Compound & Space group & Case & Functional & Remark & Result \\
\hline
elementary step SiH$_{4}$* → SiH$_{3}$* + H* on Si-covered Rh(111) with 9.9 preadsorbed Si atoms per nm² & - & slab cell with a surface area of 1.01 nm² & RPBE//rev-vdW-DF2 & the reactant is unbound in this method, so this means little & activation barrier relative to the adsorbed reactant 0.36 eV \\
zb-GaN:Y with Y on 33.3% of cation sites & - & zero external stress, random alloy modelled by one Ga$_{32}$Y$_{16}$N$_{48}$ SQS & r2SCAN+rVV10 & - & effective coordination of Ga atoms 4.0; mean interatomic distance from Ga to its bonded neighbors 1.974 angstrom; effective coordination of Y atoms 4.0; mean interatomic distance from Y to its bonded neighbors 2.226 angstrom; effective coordination of N atoms 3.6; mean interatomic distance from N to its bonded neighbors 2.022 angstrom \\
bare W(110) & - & surface W atom (bonded to 10 W, and to N and C of the adsorbate; 0.1 Å above the adsorbate-free surface's top heavy atom) beside reacted Hf(NMe2)4 (split into C8H23HfN4 (on W) and H (on W)), coverage 0.88 per nm² & RPBE ΔSCF on r2SCAN+rVV10 geometries & its lab check passed, but had no case like this; other products may be lower & W 4f7/2 binding energy (referenced to the Fermi level, calibrated to one measured line) 31.41 eV; tungsten 4f7/2 core-electron binding energy shift (ΔCEBE) from the same level in the substrate 0.02 eV \\
anatase TiO$_{2}$ with 2 O replaced by N and 1 O vacancy per 16 f.u. & - & most favorable arrangement found, cell and ions relaxed, space group Pm, axes referred to ideal anatase, a ≤ b & DFT (PBEsol) & the same calculation in PBEsol on the r2SCAN+rVV10 structure missed its lab check & electronic dielectric constant along a 6.64; ε^∞_bb 6.64; high-frequency dielectric constant along c 6.34 \\
splitting of Hf(NH$_{2}$)I$_{2}$* into HfI$_{2}$* + NH$_{2}$* on the mixed hafnium/nitrogen-terminated HfN(100) surface & - & - & optB88-vdW//rev-vdW-DF2 & the same calculation in rev-vdW-DF2 missed its lab check & activation barrier relative to the adsorbed reactant 1.06 eV \\
Ti at the symmetric tilt GB in hcp Ru with boundary plane (10$\bar{1}$2) and tilt axis [1$\bar{2}$10] & - & substitutional (Ru replaced), solute loading 1.46 atoms per nm² & r2SCAN meta-GGA & - & shortest Ti-Ru contact 2.57 angstrom; titanium solute charge by Bader partitioning 1.47 e; expansion normal to the boundary relative to the clean boundary 0.02 angstrom \\
HfZrO4 & Pc & Ga on Hf's site, net spin 0 μB at charge -1 and 1 μB at charge -2 & HISS & one charge is never the lowest (negative U); from an extrapolated curve; such values missed their lab check & structural relaxation energy of the q = -2 state from the atomic positions of the q = -1 state 1.36 eV; Huang–Rhys factor for lattice relaxation after the charge-state change -1 → -2, evaluated in charge state -2 40 \\
C15 ZrMo$_{2}$ & Fd$\bar{3}$m, no. 227 & - & TASK & not checked against measurements & resistivity–mean free path product, constant-λ approximation 12.0 ×10⁻¹⁶ Ω m² \\
hexagonal Na$_{2}$CdSn & P6$_{3}$/mmc, no. 194 & r²SCAN geometry & HSE06 + Boltzmann transport with a constant mean free path & the same calculation in r2SCAN missed its lab check; its Fermi surface is small, so slight doping could change this greatly; so anisotropic that a polycrystal's value can lie far from the mean & Hall carrier density at 295 K from the absolute value of the average Hall coefficient 0.0218 ×10²² cm⁻³; Hall mobility per nanometre of carrier mean free path (T = 295 K) 6.09 cm2/V·s \\
adsorbate-free monoclinic HfO$_{2}$($\bar{1}$11) surface & - & ordered monolayer of the thiol C10H5F17S (R-SH → RS* + H*, R = 1H,1H,2H,2H-perfluorodecyl, H* on a surface anion), surface density 3.44 molecules per nm², 3 in each cell & rev-vdW-DF2 & this kind of calculation missed its lab check; such changes were mostly too negative; protons moved, so the layer isn't quite the equation's product & work function shift relative to the uncoated surface, from the vacuum potential step in the absence of band bending 0.06 eV \\
α-Al2O3 & R-3c & Mo on Al's site, charge +3, no free-carrier scattering, 1e20 defects/cm³, averaged over directions & HSE06 (partly with r2SCAN force constants) + T-matrix and Boltzmann transport & the same calculation in r2SCAN missed its lab check on dopants that give free carriers; may not be converged in the phonon mesh & LTC at 300 K with the defect modelled solely by its mass difference ΔM 30.2 W m-1 K-1 \\
aniline adsorbed on bare RuO2(110) & - & not dissociated, surface concentration 0.85E14 cm-2 & r2SCAN+rVV10 & this method missed its lab check; the slab's magnetism is unchecked; the slab's magnetism is probably much exaggerated & binding energy to the surface (negative if bound) -2.50 eV \\
H⁻ + AlH⁺ ion-pair channel of gas-phase AlH$_{2}$ under electron impact & - & - & r2SCAN-D4//ωB97X-D3(BJ) & not checked against measurements & 0 K thermochemical threshold energy 9.64 eV \\
α-AlF3(01-12) at its fivefold site & - & ligand transfer F* + SnCl4 → Cl* + SnFCl3, which hands Cl to a top Al atom (originally bonded to 5 F), 1.92 nm² cell & r2SCAN+rVV10 & the ligand ends on another atom & ZPE(separated products) − ZPE(separated reactants) -0.01 eV \\
theta-TaN & P$\bar{6}$m2, no. 187 & V$_{N}$ defect & DFT (PBEsol) & a doubtful electronic state; not checked against measurements & change in defect formation energy at -1.5% volumetric strain under hydrostatic deformation -19 meV; change in defect formation energy at +1.5% volumetric strain under hydrostatic deformation 9 meV; ΔE$_{f}$ at -2% biaxial strain in the (001) plane -136 meV; ΔE$_{f}$ at +2% biaxial strain in the (001) plane 49 meV; ΔE$_{f}$ at -1% strain under uniaxial stress along [100] -24 meV; ΔE$_{f}$ at +1% strain under uniaxial stress along [100] 9 meV \\
pristine (100) surface of TiN & - & reaction hexyne → C6H9* + H* (by C-H scission, with the H going to the surface's N; hexyne = 3-hexyne), in-plane cell area 1.16 nm² & RPBE//r2SCAN+rVV10 & r2SCAN+rVV10 missed its lab check on barriers & barrier height measured from the adsorbed state 1.23 eV; apparent activation energy relative to the separated reactants 1.56 eV \\